Task: estimate the DFT (PBEsol) result for CoPt8 (100) [I4/mmm] (8.2 Å thick).
Answer: WF 5.36 eV

Q: What does r2SCAN+SOC give for the (100) surface of LaPd2SbP [P4/nmm] (8.9 Å film)?
A: The WF is 4.14 eV.

Task: estimate the DFT (PBEsol) result for Ce3Rh2 (10-11) [R-3] (13.4 Å thick).
Answer: WF 3.04 eV

Task: estimate the r2SCAN+D3(BJ) result for ScZr5N6 (010) [C2/m] (9.6 Å thick).
Answer: WF 2.51 eV

Q: What does r2SCAN+SOC give for CuInSn2 (110) [P4/mmm] (11.3 Å thick)?
A: The WF is 4.17 eV.

Task: estimate the DFT (PBEsol) result for La3SnSb2 (010) [Immm] (9.7 Å thick).
Answer: WF 4.02 eV

Q: What does HISS give for a (101) thin film of SrNi4Sn2 (ca. 8 Å thick, outermost nickel exchanged for platinum)?
A: The WF is 3.89 eV.

Task: estimate the HSE06 hybrid DFT result for YZrP2 (10-10) [R-3m] (7.7 Å thick).
Answer: WF 3.83 eV